Calculations on an O atom (bonded to 2 Ga and 1 Zn at 1.83 to 1.94 Å) in amorphous In-Ga-Zn oxide (In:Ga:Zn = 2:2:1) (defect-free, quenched sample 8) with LAK on r²SCAN geometries (remark: such values missed their lab check; a learned potential made the glass) yield a nuclear quadrupole coupling constant C_Q of ¹⁷O of 5.42 MHz.

With HSE06 on r²SCAN geometries, we obtain for an O atom (bonded to 2 In and 1 Ga; 3.29 Å from the defect) at an O vacancy holding two H (charge +2; as one H on metal and a hydroxyl; the missing O was bonded to 2 In, 1 Ga and 1 Zn; nearest metals In at 2.0 Å, Zn at 2.1 Å, Ga at 2.3 Å, In at 2.8 Å and Zn at 3.2 Å) in amorphous InGaZnO$_4$ (remark: such values missed their lab check; a learned potential made the glass) a nuclear quadrupole coupling constant C_Q of ¹⁷O of 6.36 MHz.

Calculations on an O atom (bonded to 3 Zn; to 4 Zn without the defect; 1.54 Å from the defect) at interstitial H (charge +1; as a hydroxyl; nearest metals Zn at 2.4 Å, Zn at 2.4 Å, Zn at 2.4 Å, Zn at 2.5 Å and Zn at 2.5 Å) in In-Zn-O in the amorphous phase (In:Zn at. ratio 1:5) with DFT (r2SCAN) (remark: such values missed their lab check; a learned potential made the glass) yield a nuclear quadrupole coupling constant C_Q of ¹⁷O of -2.45 MHz and a quadrupole asymmetry parameter η of 0.70.

Calculations on an O atom (bonded to 1 In and 2 Ga; 3.64 Å from the defect) at interstitial H (charge -1; as H on metal; nearest metals Zn at 1.6 Å, Ga at 1.8 Å, Ga at 2.7 Å, Ga at 3.4 Å and Ga at 3.4 Å) in a-In–Ga–Zn–O with cation ratio In:Ga:Zn = 1:4:1 with DFT (r2SCAN) (remark: such values missed their lab check; a learned potential made the glass; usually not the lowest form at this charge) yield a nuclear quadrupole coupling constant C_Q of ¹⁷O of 5.41 MHz and a quadrupole asymmetry parameter η of 0.10.

With r²SCAN with semicore states, we obtain for an O atom (bonded to 1 In and 2 Ga at 1.87 to 2.09 Å) in a-In–Ga–Zn–O with cation ratio In:Ga:Zn = 1:2:1 (melt-quench model no. 3, without defects) (remark: such values missed their lab check; a learned potential made the glass) a nuclear quadrupole coupling constant C_Q of ¹⁷O of 4.98 MHz.

Calculations on an O atom (bonded to 1 In and 2 Ga; 2.95 Å from the defect) at an O vacancy holding one H (charge -1; as H on metal; the missing O was bonded to 2 In, 1 Ga and 1 Zn; nearest metals Ga at 1.8 Å, In at 1.9 Å, Zn at 2.6 Å, In at 3.0 Å and Ga at 3.6 Å) in a-In–Ga–Zn–O with cation ratio In:Ga:Zn = 1:3:2 with HSE06 on r²SCAN geometries (remark: such values missed their lab check; a learned potential made the glass; it may ionize in a larger cell; metals trap two of the electrons, and in HSE06 such forms are almost never as stable as charge +1) yield a nuclear quadrupole coupling constant C_Q of ¹⁷O of 4.73 MHz.

With HSE06 on r²SCAN geometries, we obtain for an O atom (bonded to 2 Ga; 3.84 Å from the defect) at interstitial H (charge +1; as a hydroxyl; nearest metals Zn at 2.5 Å, Zn at 2.7 Å, Zn at 2.8 Å, Ga at 2.8 Å and Ga at 3.1 Å) in Ga-Zn-O in the amorphous phase (Ga:Zn at. ratio 1:2) (remark: such values missed their lab check; a learned potential made the glass; includes a lasting rearrangement of the glass; the sign means little, as η is near 1) a nuclear quadrupole coupling constant C_Q of ¹⁷O of -4.95 MHz.

Calculations on an O atom (bonded to 2 Ga and 2 Zn; 2.81 Å from the defect) at an O vacancy (charge +2; the missing O was bonded to 1 In and 2 Ga; nearest metals Ga at 2.6 Å, In at 2.7 Å, Ga at 2.8 Å, Zn at 3.3 Å and Ga at 3.3 Å) in a-In–Ga–Zn–O with cation ratio In:Ga:Zn = 2:1:2 with DFT (r2SCAN) (remark: such values missed their lab check; a learned potential made the glass) yield a nuclear quadrupole coupling constant C_Q of ¹⁷O of -2.49 MHz and a quadrupole asymmetry parameter η of 0.88.

With DFT (r2SCAN), we obtain for an O atom (bonded to 2 In and 1 Ga; 3.67 Å from the defect) at interstitial H (charge -1; as a hydroxyl; nearest metals Zn at 2.1 Å, Zn at 2.3 Å, Ga at 2.3 Å, In at 2.7 Å and In at 3.0 Å) in a-In–Ga–Zn–O with cation ratio In:Ga:Zn = 2:1:1 (remark: such values missed their lab check; a learned potential made the glass; it may ionize in a larger cell; metals trap two of the electrons, and in HSE06 such forms are almost never as stable as charge +1) a nuclear quadrupole coupling constant C_Q of ¹⁷O of -3.47 MHz and a quadrupole asymmetry parameter η of 0.88.

Calculations on an O atom (bonded to 4 In; 3.00 Å from the defect) at interstitial H (charge -1; as a hydroxyl; nearest metals In at 2.5 Å, Zn at 2.6 Å, In at 2.7 Å, In at 2.7 Å and In at 3.0 Å) in a-In–Ga–Zn–O with cation ratio In:Ga:Zn = 4:1:1 with LAK on r²SCAN geometries (remark: such values missed their lab check; a learned potential made the glass; it may ionize in a larger cell; metals trap two of the electrons, and in HSE06 such forms are almost never as stable as charge +1) yield a nuclear quadrupole coupling constant C_Q of ¹⁷O of 2.90 MHz.

With HSE06 on r²SCAN geometries, we obtain for an O atom (bonded to 2 In and 2 Zn at 1.98 to 2.46 Å) in a-In–Ga–Zn–O with cation ratio In:Ga:Zn = 3:1:1 (melt-quench model no. 1, without defects) (remark: such values missed their lab check; a learned potential made the glass) a nuclear quadrupole coupling constant C_Q of ¹⁷O of -3.30 MHz.

Calculations on an O atom (bonded to 2 In and 1 Zn; 2.72 Å from the defect) at an O vacancy holding two H (charge 0; as two H on metals; the missing O was bonded to 2 In, 1 Ga and 1 Zn; nearest metals In at 2.1 Å, In at 2.1 Å, Ga at 2.3 Å, Zn at 2.8 Å and Ga at 3.3 Å) in a-In–Ga–Zn–O with cation ratio In:Ga:Zn = 3:1:2 with LAK on r²SCAN geometries (remark: such values missed their lab check; a learned potential made the glass; includes a lasting rearrangement of the glass) yield a nuclear quadrupole coupling constant C_Q of ¹⁷O of 2.93 MHz.